Simulation summary

With r²SCAN, we obtain for AcScGa2O6 (R-3, No. 148) a mn* parallel to the (001) plane of 0.40 mₑ and an electron effective mass me* along the c direction of 0.43 mₑ.